CoPd$_3$ [P4/mmm, no. 123], -2% isotropic strain within the (001) plane / r²SCAN / electronic density of states near the Fermi level (within about 0.2 eV): 0.906 states/eV per atom / Fermi-surface average of v$_F$: 4.159 10⁵ m/s / degree of spin polarisation around E$_F$: -56.84 % / maximum spin magnetic moment on a single atom: 2.213 Bohr magnetons / strain energy per atom: 7.763 meV atom⁻¹ / ⟨σ$_∥$⟩ (tension positive): -4.708 GPa; vs experiment: unstrained CoPd3 (phase not stated): ordered moment = 1.92 μB (for Co, neutron diffraction)
NiSi [P2$_1$3, no. 198], in the NiGe lattice / HSEsol (remark: doubtful: the average over energy may be far from the value at the Fermi level itself, and can even change the other way) / electronic density of states near the Fermi level (within about 0.2 eV): 0.256 states/eV per atom